r2SCAN+rVV10 gives Y7Cu3Te12 in P1 a V/N of 30.6 Å³ per atom.

r2SCAN, for the best-conducting or the mean polarisation gives MgNbPd6 in P4/mmm (remark: above a zero of ε1 at 0.61 eV that is too damped to count) an energy of the lowest-lying plasmon mode for the most conducting or the mean polarization of 8.94 eV.